DFT results

With r2SCAN on r2SCAN+rVV10 geometries, we obtain for Gd(Hf) substitutional point defect at the 180° domain wall with (100) wall plane in FE orthorhombic Pca2_1 Hf0.5Zr0.5O2 (tetragonal pattern unchanged across the wall, polar layers unshifted, cations ordered in alternating planes ⊥ c, charge q = -1, defect position (0, 0, 0) in nonpolar parent-cell coordinates, wall area 51 Å²/defect) (remark: not checked against measurements; the two domains differ here, though by symmetry they shouldn't; uncorrected for its images' field, which can attract the wall) a size of its energy difference between the two domains of 0.032 eV.

With HSE06 + a hydrogenic model with r2SCAN's band mass, we obtain for substitutional Ge on the Sb site (Ge_Sb) in cubic GaSb (remark: an unsure finite-size correction; spin-orbit coupling matters here, and is left out; not checked against measurements) a transition level above valence band (0/-1) of 0.02 eV and a transition level below conduction band (0/-1) of 0.86 eV. Experiment gives GaSb (F-43m) a defect level above the valence band of 9.5 meV, or 0.0095 eV (for Ge, acceptor, Sb site).

With r2SCAN + a Boltzmann size-effect model, we obtain for Ga (Cmcm, #63) (J ∥ [001] on (100), single crystal, Fuchs-Sondheimer-type diffuse surfaces with p = 0) (remark: the lattice has imaginary phonons at 295 K in one or more functionals) a thin-film resistivity at 295 K (5 nm thick) of 11.6 μΩ cm, a thin-film resistivity at 295 K (10 nm thick) of 9.60 μΩ cm and a thin-film resistivity at 295 K (20 nm thick) of 8.59 μΩ cm.

Calculations on gaseous SiCl3(NMe2) (name: trichloro(dimethylamino)silane) with ωB97X-D3(BJ) yield a Hirshfeld charge on the Si atom of 0.38 e, a least positive Hirshfeld charge on one Cl atom of -0.13 e, a most positive Hirshfeld charge on one Cl atom of -0.10 e and a Hirshfeld charge on the dimethylamido ligand of -0.05 e.

Calculations on gaseous GeH(CF3) (name: hydrido(trifluoromethyl)germanium) with ωB97M-V//ωB97X-D3(BJ) yield a change in the cation's energy on relaxing from the neutral's geometry of -0.56 eV and a change in the anion's energy on relaxing from the neutral's geometry of -0.10 eV.

With transition-state theory on r2SCAN+rVV10, we obtain for HfI4 adsorbed on a full inhibitor layer of butylphosphonic acid (bound by BuPO3H2 + OH* → PC4H10O3* + H2O; 3.4 per nm²), less one molecule per cell, on amorphous SiO2 surface with an OH density of 4.1 nm⁻² (simulation cell cross-section 1.45 nm²) (remark: not checked against measurements; one patch of a glass that a learned potential made; the slab has a lower form; with estimated vibrations) a Arrhenius activation energy of molecular desorption (250 °C) of 2.21 eV, a log10 of the prefactor of molecular desorption in s⁻¹ (250 °C) of 17.9, a log10 of the rate constant of molecular desorption in s⁻¹ (150 °C) of -8.4, a log10 of the rate constant of molecular desorption in s⁻¹ (250 °C) of -3.4 and a log10 of the rate constant of molecular desorption in s⁻¹ (350 °C) of 0.0.

With HSE06 on r2SCAN+rVV10 geometries, we obtain for a stack of MoS2, MoS2 and WS2 (bottom to top) in AbA BcB CaC stacking (sites lettered from the bottom, anions in capitals, strained to a common lattice) (remark: not checked against measurements) a share of the conduction band minimum on layer 2 from the bottom of 0.00 % and a share of the conduction band minimum on layer 3 from the bottom of 0.00 %.

With LC-ωPBE-D3(BJ)/SMD//B3LYP-D4, we obtain for the aqueous-phase reaction of F⁻/NH4⁺ with the low-k OSG model cluster Si(CH3)3–OSiH3 that breaks the Si–O bond (reactants plus 3 explicit H2O, preformed etchant complex conc. 1 M, associative mechanism) (remark: this method missed its lab check; the change with temperature is unreliable) a log10 of the Eyring rate per bond in s⁻¹ (80 °C, 1 mol/L of preassociated etchant) of -1.7.

Calculations on the ligand transfer F* + Ga(NMe2)3 → NMe2* + GaF(NMe2)2, which hands NMe2 to a top Zr atom (originally bonded to 5 F and 3 O) on fluorinated monoclinic ZrO2(-111), with 18.0 F per nm² (1.33 nm² cell) with r2SCAN+rVV10 (remark: the starting site has a lower form; the surface is metastable, as it has a lower form) yield a Bader charge of the reacting Zr atom at the transition state of 2.69 e, a Bader charge of the reacting F atom at the transition state of -0.75 e, a Bader charge of the reacting Ga atom at the transition state of 1.71 e and a Bader charge of the reacting N atom at the transition state of -1.22 e.

Calculations on an isolated system of one neutral neon atom and one neutral rhenium atom (for the lowest-energy unrestricted determinant found) with scalar-relativistic CCSD(T) (remark: unlike r2SCAN's) yield a net number of unpaired spins (0.6 Å apart) of 1, a net number of unpaired spins (1.2 Å apart) of 1 and a net number of unpaired spins (1.6 Å apart) of 5.

Calculations on vacancy-mediated W diffusion in Hf (P63/mmc, #194) (substituting for Hf, as a complex with a vacant Hf site) with r2SCAN (remark: not checked against measurements) yield a migration barrier (within the (001) plane) of 0.93 eV, a upper bound on the migration barrier (in all three dimensions) of 1.07 eV, a top of the highest hop in which the guest moves (above the lowest guest-vacancy pair) of 0.93 eV and a solute-vacancy binding energy (positive if they attract) of 0.18 eV.

With r2SCAN on HSE06 geometries, we obtain for a gallium–nitrogen divacancy (V_Ga–V_N) in α-GaN (charge +3, spin 3/2, about Cs symmetry, nucleus: N with 4 Ga at 1.93 to 1.96 Å, 2.99 Å from the atom with the most spin, mean of 2 alike) (remark: a state with opposed spins is lower; the ground state is unsure) a quadrupole coupling eQVzz/h of ¹⁴N of 0.26 MHz and a net spin on the atom (in its Voronoi cell) of 0.049 electrons.